Formula & Symmetry & System & Method & Remark & Result & measured \\
\hline
BeMgO$_{2}$ & P3m1 & (11$\bar{2}$0) face, slab thickness = 13.5 Å & HSE06@PBE & - & ionization energy 6.5 eV & - \\
Cs2PbCdBr2Cl4 & P4/mmm & - & DFT-PBE & - & crystallographic density D$_{x}$ 4.138 g/cm^3; average nearest-neighbor distance ⟨d$_{NN}$⟩ 2.969 Å; unit-cell edge length a 7.781 Å; cell length c 5.880 Å; mean separation ⟨d⟩ between chlorine and its 2 closest neighbors 2.751 Å; mean separation ⟨d⟩ between bromine and its 2 closest neighbors 2.940 Å & - \\
Si3CGe2 & P3m1 & - & DFT-PBE & - & average DOS within approximately ±0.4 eV of the Fermi level 0.127 states/eV per atom & - \\
SnRb$_{2}$F$_{6}$ & P$\bar{3}$m1 & - & PW91 & - & V/N 18 Å³ per atom & - \\
Sn$_{2}$ZrBa$_{3}$O$_{9}$ & P$\bar{3}$m1 & neutral V$_{Ba}$ (site 2 of 2), 45-atom host supercell & DFT (LDA) & doubtful: the moment doesn't fit the electron count, so bands are partly filled on this k-mesh & total spin magnetic moment of the cell 0.585 Bohr magnetons; highest spin moment of any atom 0.024 Bohr magnetons & - \\
Ni & - & (111) face, slab thickness = 17.8 Å & MACE-MPA-0 (machine-learned potential) & - & surface energy 2.6 J/m^2 & Ni (Fm-3m): mean surface energy 1.73 J/m² \\
Na3In2CoO6 & C2/m & N substituting for O (6-fold site), 16.7% N & PBEsol+U & - & total spin magnetic moment of the cell 3 Bohr magnetons; highest spin moment of any atom 2.474 Bohr magnetons & - \\
BiSb$_{3}$Se$_{3}$Te$_{3}$ & Cm & - & DFT (LDA) & doubtful: it includes the strain energy of another functional's geometry & Sb$_{4}$Se$_{3}$Te$_{3}$–Bi$_{4}$Se$_{3}$Te$_{3}$ mixing energy (C2/m endmembers as reference) -0.919 meV atom⁻¹ & - \\